Computed values

Within ωB97M-V//ωB97X-D3(BJ), gaseous Cu(nacnac)(NH3) (name: ammine(N,N'-dimethyl-2,4-pentanediiminato)copper) (remark: the ion is at best metastable) is found to have a Cu 4s contribution to the orbital occupied by the extra electron in the fragmented anion of 63 %, a N 2p contribution to the orbital occupied by the extra electron in the fragmented anion of 4 %, a portion of the attached electron's MO in the fragmented anion not spanned by the occupied free-atom shells of 24 % and a ⟨r²⟩^(1/2) of the extra electron's orbital in the dissociated anion of 3.0 Å.